Calculated properties

When monoclinic Mn-W compound Mn2W5 [C2/m] is calculated with MACE-MPA-0 (machine-learned potential), the lowest optical phonon at the zone centre (negative if imaginary) is 96.38 cm⁻¹.
When CoPt2Pd2 [I4/mmm] is calculated with DFT (PBEsol), the lowest optical phonon at the zone centre (negative if imaginary) is 77.71 cm⁻¹.
We ran DFT (PBEsol) on tetragonal U-In compound UIn [P4/mmm] and found that its lowest optical phonon at the zone centre (negative if imaginary) is 89.85 cm⁻¹.
When orthorhombic Ir-Co-Ti compound IrCo6Ti5 [Cmmm] is calculated with DFT (PBEsol), the lowest optical phonon at the zone centre (negative if imaginary) is 12.81 cm⁻¹.
When monoclinic Ga4NbSe8 (gallium niobium selenide) [C2/m] is calculated with SevenNet-0 (machine-learned potential), the lowest optical phonon at the zone centre (negative if imaginary) is 39.75 cm⁻¹.
When tetragonal MgGeZn2O4 [I-42m] is calculated with MACE-MPA-0 (machine-learned potential), the lowest optical phonon at the zone centre (negative if imaginary) is 45.82 cm⁻¹.
We ran DFT (PBEsol) on half-Heusler TiNiSn [F-43m] and found that its lowest optical phonon at the zone centre (negative if imaginary) is 225.9 cm⁻¹ and its birefringence (extraordinary less ordinary index) is 0.000.
When tetragonal Pb4SSe2Te [P4/mmm] is calculated with DFT (r2SCAN), the lowest optical phonon at the zone centre (negative if imaginary) is -68.57 cm⁻¹.
When rhombohedral La-Pd-Cu-Li compound LaPdCuLi [R3m] is calculated with DFT (PBEsol), the lowest optical phonon at the zone centre (negative if imaginary) is 80.56 cm⁻¹.
When rhombohedral Y6IrSe12 (yttrium iridium selenide) [R-3] is calculated with MACE-MPA-0 (machine-learned potential), the lowest optical phonon at the zone centre (negative if imaginary) is 46.25 cm⁻¹.
When tetragonal Co-Ni-Ga compound CoNi2Ga [P4/mmm] (ε_biax = -3% in the (001) plane) is calculated with DFT (r2SCAN), the lowest optical phonon at the zone centre (negative if imaginary) is 163.2 cm⁻¹.
When tetragonal Sc-Au-In compound Sc3Au2In [P4/mmm] is calculated with PET-OMat-S (machine-learned potential), the lowest optical phonon at the zone centre (negative if imaginary) is 47.39 cm⁻¹.
We ran vdW-DF3-opt1 on cubic Ag-Au-Sn compound AgAuSn [F-43m] and found that its lowest optical phonon at the zone centre (negative if imaginary) is 110.1 cm⁻¹.
We ran SevenNet-0 (machine-learned potential) on monoclinic InMoW2Se3 (indium molybdenum tungsten selenide) [P21/m] and found that its lowest optical phonon at the zone centre (negative if imaginary) is 22.97 cm⁻¹.
We ran SevenNet-0 (machine-learned potential) on cubic Ti6Al2C (titanium aluminum carbide) [Fm-3m] and found that its lowest optical phonon at the zone centre (negative if imaginary) is 82.24 cm⁻¹.
We ran DFT (PBEsol) on orthorhombic Cr-Rh compound CrRh2 [Pnma] and found that its lowest optical phonon at the zone centre (negative if imaginary) is 114.7 cm⁻¹.
We ran MACE-MPA-0 (machine-learned potential) on hexagonal V3GeN2 [P63/mmc] and found that its lowest optical phonon at the zone centre (negative if imaginary) is 47.34 cm⁻¹.
We ran optB88-vdW on rhombohedral GaBPAs [R3m] and found that its lowest optical phonon at the zone centre (negative if imaginary) is 98.52 cm⁻¹.
When trigonal GeC [P3m1] (P = 5 GPa) is calculated with GFN1-xTB (tight binding), the lowest optical phonon at the zone centre (negative if imaginary) is 87.44 cm⁻¹.
When C18H14O2Se2 [P-1] (at 4 GPa) is calculated with rVV10, the lowest optical phonon at the zone centre (negative if imaginary) is 60.13 cm⁻¹.
When tetragonal Nb-Mo-Cu compound Nb3Mo2Cu [P4/mmm] is calculated with hybrid DFT (HSE06), the lowest optical phonon at the zone centre (negative if imaginary) is 76.46 cm⁻¹.
We ran DFT (PBEsol) on Sc5FePd4 [P4/mmm] and found that its lowest optical phonon at the zone centre (negative if imaginary) is 47.93 cm⁻¹.
When Ta5Pd [C2/m] is calculated with EAM (force field), the lowest optical phonon at the zone centre (negative if imaginary) is 71.11 cm⁻¹.
When monoclinic C4H3BrN2 [P21/c] (P = 4 GPa) is calculated with PET-OMat-S+D3(BJ) (machine-learned potential), the lowest optical phonon at the zone centre (negative if imaginary) is -57.07 cm⁻¹.
We ran hybrid DFT (HSE06) on tetragonal Zr2PtIr3Si4 (zirconium platinum iridium silicide) [P-4m2] and found that its lowest optical phonon at the zone centre (negative if imaginary) is 67.50 cm⁻¹.
When cubic Ta-W-Rh compound TaW2Rh [Fm-3m] is calculated with DFT (PBEsol), the lowest optical phonon at the zone centre (negative if imaginary) is 111.3 cm⁻¹.
When tetragonal Fe2CrCSn [P4/mmm] is calculated with MACE-MPA-0 (machine-learned potential), the lowest optical phonon at the zone centre (negative if imaginary) is 102.4 cm⁻¹.
We ran PET-OMat-S (machine-learned potential) on tetragonal Hg2GeSiP4 [I-4] and found that its lowest optical phonon at the zone centre (negative if imaginary) is 42.27 cm⁻¹.
We ran PET-OMat-S (machine-learned potential) on trigonal Au-Cu-In-Bi compound Au3CuInBi [P3m1] (remark: doubtful: it relaxed to a cell whose proportions differ from the given one's by over 8%) and found that its lowest optical phonon at the zone centre (negative if imaginary) is 33.81 cm⁻¹.
We ran PET-OMat-S (machine-learned potential) on hexagonal Hf4NiGaN2 (hafnium nickel gallium nitride) [P-6m2] and found that its lowest optical phonon at the zone centre (negative if imaginary) is 51.28 cm⁻¹.
When tetragonal AlB4N5 [I-4m2] is calculated with GFN1-xTB (tight binding), the lowest optical phonon at the zone centre (negative if imaginary) is 217.2 cm⁻¹.
When tetragonal Ca-Au-Ga compound CaAuGa3 [I4mm] is calculated with DFT (PBEsol), the lowest optical phonon at the zone centre (negative if imaginary) is 66.80 cm⁻¹.